At the PBEsol on r2SCAN+rVV10 geometries level, FE Hf₀.₅Zr₀.₅O₂(111) (Pca2_1) between (111)-oriented rhodium plates with no voltage across them (6 cation planes thick, ordered alloy, fcc Rh strained to fit the film, abrupt single-domain model, polarization counted from cubic fluorite, with 1/2 O removed and 1/2 N added for each outermost cation at its top interface, polarized away from the top interface) (remark: the same calculation in HSE06 missed its lab check) shows an electron barrier (interface that the polarization points away from) of 1.61 eV, an electron barrier (interface that the polarization points toward) of 1.90 eV, a hole barrier (interface that the polarization points away from) of 2.41 eV and a hole barrier (interface that the polarization points toward) of 2.13 eV.

At the RPBE on r2SCAN geometries level, vacancy-assisted zirconium migration in Mo₃Si [Pm-3n, no. 223] (on the Mo sublattice, in a pair with one Mo vacancy) (remark: not checked against measurements) shows a solute-vacancy binding energy (positive if they attract) of 0.61 eV.

At the r2SCAN+rVV10 level, a short-circuited TiN(111)/ZrO₂(001)/TiN(111) capacitor with a polar Pca2_1 film and Ti-terminated electrodes (8 cation planes thick, rock-salt TiN strained to fit the film, abrupt single-domain model, polarization counted from cubic fluorite, with 1/2 N added for each outermost cation at its top interface, polarized away from the top interface) (remark: not checked against measurements; a band edge is near the Fermi level in r2SCAN+rVV10, so carriers may spill into the film) shows an out-of-plane polarization in the film's middle as a share of the bulk's of 83 %.

According to DD-r2SCAN, a tungsten interstitial (Wᵢ) in α-Al₂O₃ [R-3c, no. 167] (spin magnetic moments of 0 and 1 μB in charge states 0 and -1, respectively) (remark: a lower electronic state was found; one charge is never the lowest (negative U); from an extrapolated curve; such values missed their lab check) has a relaxation energy (charge -1, from the geometry of charge 0) of 3.04 eV.

According to PBEsol ΔSCF on r2SCAN+rVV10 geometries, a surface Al atom (bonded to 3 N, and to Cl of the adsorbate; 0.1 Å above the adsorbate-free surface's top heavy atom; one of 5 alike) beside reacted TaCl5 (split into Cl4Ta (on Al and N) and Cl (on Al)) on bare AlN(10-10) (coverage 1.08 per nm²) (remark: its lab check passed, but had no case like this; other products may be lower) has a core-level Al 2p3/2 binding-energy shift (relative to the substrate's own line) of 1.02 eV.

At the optB88-vdW//rev-vdW-DF2 level, the reaction SiH3Cl* → SiH3* + Cl* on Si-terminated PtSi(011) (axes b < a < c) precovered with 3.8 CH3 per nm² (1.58 nm² of surface per periodic cell) (remark: not checked against measurements) shows a reaction energy (each species adsorbed separately) of -1.32 eV.

According to TASK, an N vacancy near the interface of pseudomorphic Al0.5Ga0.5N on GaN(0001) (3.5 Å into the Al0.5Ga0.5N from interface 1, the Ga face, (0001), of GaN against Al0.5Ga0.5N, at a site bonded to 2 Al + 2 Ga) (remark: one site in one model; one charge is only metastable; the same calculation in HSE06 missed its lab check) has a transition level above valence band of GaN (+2/+1) of -0.01 eV and a transition level above valence band of GaN (0/-1) of 3.23 eV.

According to binary-encounter-Bethe (BEB) theory on G0W0 levels//ωB97X-D3(BJ), gaseous Ni(CO)2(NCMe) (name: (acetonitrile)dicarbonylnickel) (remark: not checked against measurements) has a total electron-impact ionization cross section at 10 eV of 0.417 Å², a total electron-impact ionization cross section at 12 eV of 0.942 Å², a total electron-impact ionization cross section at 15 eV of 1.97 Å², a total electron-impact ionization cross section at 20 eV of 4.81 Å², a total electron-impact ionization cross section at 30 eV of 9.70 Å² and a total electron-impact ionization cross section at 50 eV of 14.5 Å².

At the ωB97M-V//r2SCAN+rVV10 level, the reaction O-Sn(tBu)(NMe2)2* + H2O → O-Sn(tBu)(NMe2)(OH)* + HNMe2 (co-reactant's ligand exchange; following O-H* + Sn(tBu)(NMe2)3 → O-Sn(tBu)(NMe2)2* + HNMe2; the grafted Sn is bonded to one O of the surface) on hydroxylated bixbyite In₂O₃(111) (3.4 bridging OH nm⁻²) (cell cross-section 1.78 nm² parallel to the surface) (remark: not checked against measurements) shows an adsorption energy before reaction (negative if bound) of -0.74 eV, a reaction energy (from the separated reactants to the separated products) of 0.17 eV, a reaction energy (from the separated reactants to the separated products, at the best site found) of -0.16 eV, a reaction energy (from the separated reactants to the adsorbed products, before desorption) of -0.18 eV and a desorption energy of the gaseous product of 0.35 eV.

According to DD-PBE0 on HSE06 geometries, a zirconium-for-gallium substitution adjacent to a zinc-for-gallium substitution (ZrGa–ZnGa) in beta-Ga₂O₃ [C2/m, no. 12] (charge +1, spin 1/2, on the Ga site with 4 O at a mean 1.84 Å and the Ga site with 6 O at a mean 2.00 Å, about C1 symmetry, nucleus: Zn with 4 O at 1.90 to 1.98 Å, part of the defect, 1.98 Å from the atom with the most spin) (remark: the isotropic part lacks core polarization) has an isotropic ⁶⁷Zn hyperfine coupling a of -10.9 MHz and an axial ⁶⁷Zn hyperfine coupling b (A∥ = a + 2b) of -1.13 MHz.

According to r²SCAN, Cd on In's site next to P on In's site in zinc-blende InP [F-43m] (in its lowest form at each charge) has a transition level above valence band (+1/0) of 0.92 eV, a pressure coefficient of the transition level's height above the valence band (+1/0) of 24 meV/GPa and a pressure coefficient of the transition level's depth below the conduction band (+1/0) of 61 meV/GPa.

According to r2SCAN ΔSCF on r2SCAN+rVV10 geometries, a surface Hf atom (bonded to 6 O, and to O of the adsorbate; 3.3 Å below the adsorbate-free surface's top heavy atom) beside intact adsorbed Co(CO)3(NO) on am-HfO₂ with a surface OH concentration of 6.7 per nm² (areal coverage of 0.84 per square nanometer) (remark: its lab check passed, but had no case like this; one small patch, and a learned potential made the glass; its calibration, in a metal, may not carry over; less sure, as electrons probably drifted into a level that the hole pulls down; less sure for a transition metal in a compound) has a core-level Hf 4f7/2 binding energy (from the vacuum level of the adsorbate-free surface, calibrated to one measured line) of 20.83 eV.

According to r2SCAN with spin–orbit coupling, Ag₂Ca [Imma, no. 74] (remark: not checked against measurements) has a squared Drude plasma energy (along a) of 34.2 eV², a squared Drude plasma energy (along b) of 22.4 eV² and a squared Drude plasma energy (along c) of 25.5 eV².

At the r²SCAN level, an In atom (with a share of the trapped electrons; neighbours O at 2.17, 2.31, 2.37 and 2.47 Å; nearest metal Zn at 3.21 Å; 1.79 Å from the defect) at an O vacancy with one H 2.6 Å away (charge -1; as H on metal; the missing O was bonded to 3 In and 1 Zn; the metals nearest to the vacant site are In at 1.8 Å, Zn at 2.3 Å, In at 2.3 Å, In at 2.6 Å and Zn at 2.8 Å) in non-crystalline In–Ga–Zn oxide with [In]:[Ga]:[Zn] = 2:1:3 (remark: a learned potential made the glass; it may ionize in a larger cell; metals trap two of the electrons, and in HSE06 such forms are almost never as stable as charge +1) shows a gain of s electrons in the atom's sphere (relative to the same atom without the defect) of 0.21.

At the ωB97X-D3(BJ) level, the reactant complex of the gas-phase ligand exchange SiH3N(CH3)2 + Ga(CH3)3 → SiH2(CH3)(N(CH3)2) + GaH(CH3)2 (singlet spin state) shows an entropy at 298 K and 1 bar relative to the separated reactants of -193.1 J/(mol K), a N-Ga distance (additional bond between the two reactants) of 2.19 Å, a N-Ga Mayer bond order (additional bond between the two reactants) of 0.31 and a total Hirshfeld charge on the first reactant's atoms of 0.25 e.

At the r2SCAN+rVV10 level, the reaction Ga-O-H* + Sn(NMe2)4 → Ga-O-Sn(NMe2)3* + HNMe2 (next cycle's ligand exchange; following O-H* + GaMe3 → O-GaMe2* + CH4 and then O-GaMe2* + H2O → O-GaMe(OH)* + CH4 and then O-GaMe(OH)* + H2O → O-Ga(OH)2* + CH4; the grafted Ga is bonded to one O and one OH of the surface) on α-cristobalite SiO2(101) with 4.9 single silanols per nm² (1.63 nm² cell) (remark: not checked against measurements; the starting surface has a lower form) shows a reaction energy (from the separated reactants to the separated products) of -1.46 eV, a reaction energy (from the separated reactants to the adsorbed products, before desorption) of -2.73 eV and a desorption energy of the gaseous product of 1.27 eV.